Calculated properties

When the reaction Ge2H6(g) + H* → GeH3* + GeH4(g) (exchange with a surface group; the molecule's Ge atom gives one of its own H atoms to the leaving group, and takes the surface's) at a surface Si atom on Si(001)-(2×1):H at an in-plane strain of +3.0% (slab model with a 2.51 nm² lateral cell) is calculated with transition-state theory on r²SCAN+rVV10 (remark: not checked against measurements), the log10 of the rate coefficient in s⁻¹ for crossing the barrier out of the adsorbed state at 800 °C is 6.2 and the log10 of the rate coefficient in s⁻¹ for crossing the barrier out of the adsorbed state at 1000 °C is 7.4. We ran transition-state theory on r²SCAN+rVV10 on the reaction O-H* + SiMe(OMe)3 → O-SiMe(OMe)2* + MeOH (first ligand exchange) on a-SiO2 surface with an areal OH density of 4.1 × 10¹⁴ cm⁻² (simulation box cross-sectional area: 1.45 nm2) (remark: this method missed its lab check on barriers; one patch of a glass that a learned potential made) and found that its common logarithm of the rate coefficient in s⁻¹ for reaction from the adsorbed state at T = 100 °C is -4.3, its common logarithm of the rate coefficient in s⁻¹ for reaction from the adsorbed state at T = 200 °C is -0.8, its common logarithm of the rate coefficient in s⁻¹ for reaction from the adsorbed state at T = 300 °C is 1.4 and its common logarithm of the rate coefficient in s⁻¹ for reaction from the adsorbed state at T = 400 °C is 3.0. We ran transition-state theory on HSE06-D3(BJ)//r²SCAN+rVV10 on the reaction Si2H6(g) → Si2H5* + H* (dissociative adsorption; Si2H5 goes to the Ge atom and H to the Si atom) at the two atoms of one dimer (bare Si and bare Ge) on 2×1-reconstructed clean Si(001) (slab model with a 2.36 nm² lateral cell) (remark: r2SCAN+rVV10 missed its lab check on barriers) and found that its log10 of the rate coefficient in s⁻¹ for crossing the barrier out of the adsorbed state at 800 °C is 9.9 and its log10 of the rate coefficient in s⁻¹ for crossing the barrier out of the adsorbed state at 1000 °C is 10.2.